Computed values

compound & symmetry & case & method & remark & formation enthalpy [eV per atom] & observed \\
\hline
SrCa2Al4O9 & R32 & - & HSE & doubtful: it includes the strain energy of another functional's geometry & -3.0 & - \\
In3Ga4AlAs8 & Pm, #6 & - & DFT-LDA & doubtful: it includes the strain energy of another functional's geometry & -0.3 & - \\
ZrTaAu8 & Cmmm, #65 & - & MACE-MPA-0 (machine-learned potential) & - & -0.1 & - \\
Cu2GeS3 & Cm & Cm order & GGA-PBEsol & - & -0.3 & Cu2GeS3 (Cc): formation enthalpy = -226 kJ/mol (298 K, EMF) \\
CdHg3Zn3S7 & R3m, #160 & - & WC & doubtful: it includes the strain energy of another functional's geometry & -0.5 & - \\
Pd2SnSb & Amm2, #38 & - & mBEEF & doubtful: it includes the strain energy of another functional's geometry & -0.5 & - \\
CrTi2HfC2N2 & Cm, #8 & Cm atomic arrangement with 29% mixed pairs & GGA-PBEsol & - & -1.1 & - \\
SnZn4Se5 & I-4m2 & - & GGA-PBEsol & - & -0.5 & - \\
FeGaSi2 & Cmcm, #63 & - & GGA-PBEsol & - & -0.3 & - \\
Fe4CoSn2 & R-3m, #166 & - & r²SCAN & doubtful: it includes the strain energy of another functional's geometry & 0.1 & - \\
Cu3IrZn8 & Pm-3m, #221 & - & PET-OMat-S (machine-learned potential) & - & 0.1 & - \\
SbAlPAs & I41md & - & GGA-PBEsol & - & -0.1 & - \\
TiMo8 & I4/mmm, #139 & - & PET-OMat-S (machine-learned potential) & - & -0.1 & - \\
Sc3Fe2Mn6Ni & R-3m & - & PET-OMat-S (machine-learned potential) & - & -0.1 & - \\
SbGaO3 & Pm-3m, #221 & - & MACE-MPA-0 (machine-learned potential) & - & -1.3 & - \\
In4AlAs5 & Cm, #8 & - & PET-OMat-S (machine-learned potential) & - & -0.3 & - \\
Pu3Sn & P4mm, #99 & - & rev-vdW-DF2 & doubtful: it includes the strain energy of another functional's geometry & -0.5 & - \\
Ca2TiBiSe6 & R-3, #148 & - & PET-OMat-S (machine-learned potential) & - & -1.0 & - \\
TaNb2W5 & Cmmm, #65 & - & GGA-PBEsol & - & -0.1 & - \\
YVNi2Sn2 & R3m & - & r²SCAN & - & -0.4 & - \\
Co2B3 & P63/mmc & - & PET-OMat-S (machine-learned potential) & - & -0.1 & - \\
HfMnAu6 & C2/m, #12 & - & DFT-LDA & doubtful: it includes the strain energy of another functional's geometry & -0.2 & - \\
Mn2ZnC & R-3m & - & optB86b-vdW & doubtful: it includes the strain energy of another functional's geometry & -0.1 & - \\
PbCd2SnSe4 & Fmmm, #69 & - & PET-OMAD-S (machine-learned potential) & - & -0.5 & - \\